Computed values

According to PET-OMat-S (machine-learned potential), P substituting for S (site 4 of 5) in Hg2Zn6S5Se3 (P3m1) (1 in 15) has a substitution energy of 1.81 eV. At the r2SCAN meta-GGA level, the (100) face of Ir-Pt-Pd compound IrPt4Pd3 (#139) (3.9 Å thick film) (remark: doubtful) shows an average DOS within approximately ±0.2 eV of the Fermi level of 1.520 states/eV per atom. At the TASK level, the (010) face of Ga4NP2As (#8) (9.3 Å thick film) shows a calculated band-gap energy of 1.88 eV. According to GAM, the (001) face of bismuth indium selenide (BiInSe3) (#62) (13.5 Å thick film) has a calculated E_g (direct) of 1.446 eV. According to r2SCAN meta-GGA, a Si dopant on a N site (site 3 of 4) in strontium niobium nitride (Sr2NbN3) (#15) (substitution level 1/12) has a substitution energy of 3.66 eV. According to HSE06 hybrid DFT, the (010) face of Pt-Sn compound PtSn2 (#14) (6.6 Å thick film) has a work function of 4.24 eV. At the PET-OMat-S (machine-learned potential) level, the Ca-Pd compound Ca2Pd (#189) shows a Hill shear modulus of 14.69 GPa, a Hill Young's modulus E_H of 38.87 GPa, a single-crystal elastic constant C11 of 52.48 GPa, a single-crystal elastic constant C12 of 28.06 GPa, a single-crystal elastic constant C13 of 30.42 GPa and a single-crystal elastic constant C33 of 46.34 GPa. According to WC, a neutral Ga monovacancy (site 1 of 2) in AlGa2BP4 (#156) (32-atom supercell) has a maximum atom-resolved spin moment of 0.251 μ_B. According to DFT (PBEsol), the (100) face of magnesium selenite (#62) (11.8 Å thick film) has an IP of 6.73 eV. According to SevenNet-0 (machine-learned potential), silver zinc indium selenide (AgZnInSe3) (#8) has an E_f of -0.51 eV atom⁻¹. According to DD-r2SCANH, a neutral Mg monovacancy in Rb-Na-Mg-Bi compound RbNaMg2Bi2 (#99) (24-atom supercell) (remark: doubtful: the moment doesn't fit the electron count, so bands are partly filled on this k-mesh) has a calculated energy of the lowest unoccupied state relative to the highest occupied state of 0.000 eV, a net magnetic moment of the simulation cell (spin only) of 1 μ_B and a maximum atom-resolved spin moment of 0.220 μ_B. At the DFT (PBEsol) level, In3Al5Hg2Sb8Te2 (#6) shows an E_f of -0.10 eV atom⁻¹. According to r2SCAN+SOC, an Al dopant on a Si site (site 1 of 4) in Si2CGe (#26) (substitution level 1/16) (remark: doubtful: it includes the strain energy of another functional's geometry) has a substitution energy of -0.76 eV. At the DFT (PBEsol) level, the Fe-Co-Cu compound FeCo4Cu3 (#47) shows an average DOS within approximately ±0.4 eV of the Fermi level of 0.980 states/eV per atom, a DOS spin polarization near E_F of -62.61 % and a maximum atom-resolved spin moment of 2.586 μ_B. At the r2SCAN meta-GGA level, a neutral Ge monovacancy in Ba4SiGe (#166) (24-atom supercell) shows a net magnetic moment of the simulation cell (spin only) of 2 μ_B and a maximum atom-resolved spin moment of 0.040 μ_B. At the SG4 level, the (101) face of Zr-Ir-Pt compound Zr4IrPt (#124) (8.4 Å thick film) (remark: doubtful: it includes the strain energy of another functional's geometry) shows an E_surf of 2.03 J m⁻². According to r2SCAN meta-GGA, titanium niobium boride (Ti2NbB4) (#71) has a calculated band-gap energy of 0.00 eV. According to AM05, CdMgSTe (#160) has a calculated band-gap energy of 0.52 eV. At the HSE06 hybrid DFT level, a Zr dopant on a Hf site (site 2 of 4) in Hf-Ti-In compound Hf9TiIn2 (#123) (substitution level 1/18) shows an average DOS within approximately ±0.4 eV of the Fermi level of 0.804 states/eV per atom. According to DFT-LDA, the (110) face of Ir-Cu-Zn compound Ir2CuZn (#99) (5.7 Å thick film) has a calculated band-gap energy of 0.00 eV. At the HISS level, a Zn dopant on an In site in FeInB2O6 (#148) (substitution level 1/4) (remark: not the ground state) shows a net magnetic moment of the simulation cell (spin only) of 19 μ_B and a maximum atom-resolved spin moment of 4.301 μ_B. According to DFT (PBEsol), the (11-20) face of sodium mercury fluoride (NaHgF3) (#161) (5.9 Å thick film) has an IP of 7.13 eV. According to r2SCAN meta-GGA, the W-Pd compound WPd2 (#71) has an average DOS within approximately ±0.4 eV of the Fermi level of 0.525 states/eV per atom. According to DFT-LDA, the (100) surface of CaTiIr2Ge (I-4m2) (6.0 Å film) has an average DOS within approximately ±0.2 eV of the Fermi level of 0.582 states/eV per atom. According to OFR2, scandium gallium oxide (Sc3GaO) (#194) has an average DOS within approximately ±0.4 eV of the Fermi level of 0.793 states/eV per atom. At the DFT (PBEsol) level, the (11-20) face of Ru-Ni-Cu compound RuNi2Cu2 (#166) (8.9 Å thick film) shows an average DOS within approximately ±0.2 eV of the Fermi level of 1.174 states/eV per atom. According to HSE06 hybrid DFT, the (111) face of nickel zinc carbide (Ni6Zn2C) (#225) (16.6 Å thick film) has an average DOS within approximately ±0.2 eV of the Fermi level of 0.278 states/eV per atom. At the r2SCAN meta-GGA level, a neutral Co-on-Pd antisite in Sc-Rh-Co-Pd compound Sc4Rh2CoPd (#166) (relative to the pure elements, supercell of 32 atoms) (remark: doubtful: the cells may be in different spin or electronic states, so their differences needn't come from the stated change) shows a defect formation enthalpy ΔH_f of 0.21 eV. According to r2SCAN meta-GGA, a neutral Mg vacancy in MgZrPdZn (F-43m) (32-atom cell) has an average DOS within approximately ±0.4 eV of the Fermi level of 0.489 states/eV per atom. According to DFT-LDA, the (110) face of V-Sn compound V2Sn (#139) (9.1 Å thick film) (remark: doubtful: it includes the strain energy of another functional's geometry) has an E_surf of 1.80 J m⁻². At the v2-sregTM level, the (001) face of Rh-Pt compound Rh2Pt (#139) (11.5 Å thick film) shows a work function of 5.23 eV. At the PBEsol+D3(BJ) level, a neutral Si monovacancy (next to 4 Si) in Si3C (#164) (supercell size: 32 atoms, chemical potential limit: Si-rich) (remark: doubtful: it includes the strain energy of another functional's geometry) shows a defect formation enthalpy ΔH_f of 0.60 eV.